Al6Rh5Ru [Immm]
functional: r²SCAN
real part of the dielectric constant at a wavelength of 633 nm: 2.4
imaginary part of the dielectric constant at a wavelength of 633 nm: 17

SnNb6Sb [Pm-3]
functional: r²SCAN
real part of the dielectric constant at a wavelength of 633 nm: 2.5
imaginary part of the dielectric constant at a wavelength of 633 nm: 26

Cu2SeS3 [Pm]
functional: r²SCAN
real part of the dielectric constant at a wavelength of 633 nm: -0.09
imaginary part of the dielectric constant at a wavelength of 633 nm: 2.1

GaRu2La6 [C2/m]
functional: r²SCAN
real part of the dielectric constant at a wavelength of 633 nm: 0.70
imaginary part of the dielectric constant at a wavelength of 633 nm: 25

TaV2Mo8 [C2/m]
functional: r²SCAN
real part of the dielectric constant at a wavelength of 633 nm: -1.7
imaginary part of the dielectric constant at a wavelength of 633 nm: 28

ordered Cu2In0.5Al0.5 [F-43m]
functional: r²SCAN
real part of the dielectric constant at a wavelength of 633 nm: -23
imaginary part of the dielectric constant at a wavelength of 633 nm: 30

Y3IrAl3SnSi [P-6]
functional: r²SCAN
real part of the dielectric constant at a wavelength of 633 nm: 11
imaginary part of the dielectric constant at a wavelength of 633 nm: 19

AlZn5Ag2 [Pbam]
functional: r²SCAN
real part of the dielectric constant at a wavelength of 633 nm: -29
imaginary part of the dielectric constant at a wavelength of 633 nm: 14

GaSr4Ge3 [Pmm2]
functional: r²SCAN
real part of the dielectric constant at a wavelength of 633 nm: 11
imaginary part of the dielectric constant at a wavelength of 633 nm: 12

TiVMn [Imma]
functional: r²SCAN
real part of the dielectric constant at a wavelength of 633 nm: 0.25
imaginary part of the dielectric constant at a wavelength of 633 nm: 33

Ga4Ru2Y3 [C2/m]
functional: r²SCAN
real part of the dielectric constant at a wavelength of 633 nm: -2.8
imaginary part of the dielectric constant at a wavelength of 633 nm: 19

Al2PdNi [P4/mmm]
functional: r²SCAN
real part of the dielectric constant at a wavelength of 633 nm: -1.6
imaginary part of the dielectric constant at a wavelength of 633 nm: 4.5

FeMoBaP2 [I-4m2]
functional: r²SCAN
real part of the dielectric constant at a wavelength of 633 nm: 5.3
imaginary part of the dielectric constant at a wavelength of 633 nm: 12

SrPd6Al4 [P-6m2]
functional: r²SCAN
real part of the dielectric constant at a wavelength of 633 nm: -5.9
imaginary part of the dielectric constant at a wavelength of 633 nm: 13

PdSc3Si3 [C2/m]
functional: r²SCAN
real part of the dielectric constant at a wavelength of 633 nm: 5.0
imaginary part of the dielectric constant at a wavelength of 633 nm: 17

CuY2Ca [P4/mmm]
functional: r²SCAN
real part of the dielectric constant at a wavelength of 633 nm: -7.3
imaginary part of the dielectric constant at a wavelength of 633 nm: 14

Ag2ZnAl3 [P63/mmc]
functional: r²SCAN
real part of the dielectric constant at a wavelength of 633 nm: -26
imaginary part of the dielectric constant at a wavelength of 633 nm: 26

CuNi6Mo2 [P4_2/mnm]
functional: r²SCAN
real part of the dielectric constant at a wavelength of 633 nm: 11
imaginary part of the dielectric constant at a wavelength of 633 nm: 43

GaPd2Sr2 [Immm]
functional: r²SCAN
real part of the dielectric constant at a wavelength of 633 nm: -6.1
imaginary part of the dielectric constant at a wavelength of 633 nm: 9.0

GaIn4Ag7 [C2/m]
functional: r²SCAN
real part of the dielectric constant at a wavelength of 633 nm: -19
imaginary part of the dielectric constant at a wavelength of 633 nm: 23

ZnAuBa2N [P2_1/m]
functional: r2SCAN+rVV10
real part of the dielectric constant at a wavelength of 633 nm: 3.9
imaginary part of the dielectric constant at a wavelength of 633 nm: 5.5

Rh5Sc3Si2 [P4/mbm]
functional: r²SCAN
real part of the dielectric constant at a wavelength of 633 nm: 2.9
imaginary part of the dielectric constant at a wavelength of 633 nm: 13

Y3Ni6Zn5 [Immm]
functional: r²SCAN
real part of the dielectric constant at a wavelength of 633 nm: -5.5
imaginary part of the dielectric constant at a wavelength of 633 nm: 18

In3Co2Ti3 [P-62m]
functional: r²SCAN
real part of the dielectric constant at a wavelength of 633 nm: -0.61
imaginary part of the dielectric constant at a wavelength of 633 nm: 26